First-principles data

SrLaIn [P6$_{3}$/mmc] / PBEsol / polycrystalline shear modulus in the Voigt-Reuss-Hill approximation: 24.59 GPa / VRH-averaged elastic modulus E: 60.22 GPa / elastic modulus C$_{11}$: 75.06 GPa / elastic modulus C$_{12}$: 30.42 GPa / elastic modulus C$_{13}$: 12.96 GPa / elastic modulus C$_{33}$: 68.31 GPa
CoPd3Ni3 [Imm2] / PET-OMat-S (machine-learned potential) / polycrystalline shear modulus in the Voigt-Reuss-Hill approximation: 68.02 GPa / VRH-averaged elastic modulus E: 180.4 GPa / isotropic Poisson ratio (VRH): 0.326 / polycrystalline P-wave velocity: 5.082 km s⁻¹ / polycrystalline transverse sound velocity: 2.582 km s⁻¹ / θ$_{D}$ from the mean sound velocity: 367.4 K
Mg$_{3}$TaTi$_{2}$Os$_{6}$ [Cmmm] / PET-MAD-S 1.6 (machine-learned potential) / polycrystalline shear modulus in the Voigt-Reuss-Hill approximation: 80.59 GPa / VRH-averaged elastic modulus E: 207.7 GPa / frequency of the highest optical mode at Γ in the computed cell: 350.9 cm⁻¹ / enthalpy of mixing ΔH$_{mix}$ from the P4/mmm end members MgTaOs$_{2}$ and MgTiOs$_{2}$: -4.998 meV/atom / isotropic Poisson ratio (VRH): 0.289 / polycrystalline P-wave velocity: 4.459 km s⁻¹
Nb$_{2}$PtAl$_{3}$ [P6$_{3}$/mmc] / PET-MAD-S 1.6 (machine-learned potential) / polycrystalline shear modulus in the Voigt-Reuss-Hill approximation: 110.1 GPa / VRH-averaged elastic modulus E: 270.8 GPa / elastic modulus C$_{11}$: 302.4 GPa / elastic modulus C$_{12}$: 74.19 GPa / elastic modulus C$_{13}$: 97.02 GPa / elastic modulus C$_{33}$: 371.4 GPa
Ta$_{6}$WMo$_{5}$ [Immm] / PET-OMAD-S (machine-learned potential) / polycrystalline shear modulus in the Voigt-Reuss-Hill approximation: 54.10 GPa / VRH-averaged elastic modulus E: 149.9 GPa / isotropic Poisson ratio (VRH): 0.385 / polycrystalline P-wave velocity: 4.426 km s⁻¹ / polycrystalline transverse sound velocity: 1.911 km s⁻¹ / θ$_{D}$ from the mean sound velocity: 253.3 K
Zr$_{4}$GaSnC$_{2}$ [P-6m2] / PET-OMAD-S (machine-learned potential) / polycrystalline shear modulus in the Voigt-Reuss-Hill approximation: 78.76 GPa / VRH-averaged elastic modulus E: 194.7 GPa / elastic modulus C$_{11}$: 227.2 GPa / elastic modulus C$_{12}$: 70.98 GPa / elastic modulus C$_{13}$: 73.16 GPa / elastic modulus C$_{33}$: 216.6 GPa
Cs$_{3}$Ag$_{3}$As$_{2}$ [R-3m] / HSE06 / polycrystalline shear modulus in the Voigt-Reuss-Hill approximation: 6.83 GPa / VRH-averaged elastic modulus E: 18.26 GPa / elastic modulus C$_{11}$: 28.29 GPa / elastic modulus C$_{12}$: 9.34 GPa / elastic modulus C$_{13}$: 14.82 GPa / elastic modulus C$_{33}$: 36.74 GPa
GaAl$_{3}$SbPAs$_{2}$ [Amm2] / PBEsol+D3 / polycrystalline shear modulus in the Voigt-Reuss-Hill approximation: 37.92 GPa / VRH-averaged elastic modulus E: 96.76 GPa / frequency of the highest optical mode at Γ in the computed cell: 400.1 cm⁻¹ / isotropic Poisson ratio (VRH): 0.276 / empirical-model Hv: 5.726 GPa / polycrystalline P-wave velocity: 5.514 km s⁻¹
Pt$_{5}$Ge$_{2}$ [C2/c] / PET-MAD-S 1.6 (machine-learned potential) (remark: doubtful) / polycrystalline shear modulus in the Voigt-Reuss-Hill approximation: 48.48 GPa / VRH-averaged elastic modulus E: 134.4 GPa / isotropic Poisson ratio (VRH): 0.386 / polycrystalline P-wave velocity: 3.967 km s⁻¹ / polycrystalline transverse sound velocity: 1.708 km s⁻¹ / θ$_{D}$ from the mean sound velocity: 228.0 K
Rb$_{2}$CaZn$_{2}$Se$_{4}$ [C2/m] / PBEsol / polycrystalline shear modulus in the Voigt-Reuss-Hill approximation: 17.00 GPa / VRH-averaged elastic modulus E: 42.39 GPa / isotropic Poisson ratio (VRH): 0.247 / polycrystalline P-wave velocity: 3.365 km s⁻¹ / polycrystalline transverse sound velocity: 1.952 km s⁻¹ / θ$_{D}$ from the mean sound velocity: 214.5 K
Ba$_{2}$Y$_{2}$LiCuSe$_{6}$ [Pm] / r2SCAN / polycrystalline shear modulus in the Voigt-Reuss-Hill approximation: 27.12 GPa / VRH-averaged elastic modulus E: 67.98 GPa / frequency of the highest optical mode at Γ in the computed cell: 380.5 cm⁻¹ / enthalpy of mixing ΔH$_{mix}$ from the P21/m end members BaYCuSe$_{3}$ and BaYLiSe$_{3}$: -3.221 meV/atom / isotropic Poisson ratio (VRH): 0.253 / polycrystalline P-wave velocity: 4.052 km s⁻¹
PtAuAg$_{2}$ [P-6m2] / EAM (force field) / polycrystalline shear modulus in the Voigt-Reuss-Hill approximation: 41.70 GPa / VRH-averaged elastic modulus E: 114.9 GPa / elastic modulus C$_{11}$: 254.5 GPa / elastic modulus C$_{12}$: 155.4 GPa / elastic modulus C$_{13}$: 105.2 GPa / elastic modulus C$_{33}$: 195.1 GPa